First-principles data

Formula & Case & Theory & Result \\
\hline
gas-phase addition reaction Rh[MeC(NMe)2](CO) + H$_2$S → RhH[MeC(NMe)2](SH)(CO) & Me-amd: N,N'-dimethylacetamidinate & ωB97X-D3(BJ) & S-H distance (broken bond, in the product) 2.93 Å; S-H Mayer bond order (broken bond, in the product) 0.03; Rh-S distance (new bond in the product) 2.28 Å; Rh-S Mayer bond order (new bond in the product) 1.01; Rh-H distance (new bond in the product) 1.49 Å; Rh-H Mayer bond order (new bond in the product) 0.94 \\
TS of the oxidative addition Ru(CO)$_4$(g) + H$_2$S(g) → RuH(SH)(CO)$_4$(g) & singlet path & ωB97X-D3(BJ) & S-H distance (breaking bond) 1.59 Å; S-H Mayer bond order (breaking bond) 0.49; Ru-S distance (forming bond) 2.52 Å; Ru-S Mayer bond order (forming bond) 0.62; Ru-H distance (forming bond) 1.75 Å; Ru-H Mayer bond order (forming bond) 0.46 \\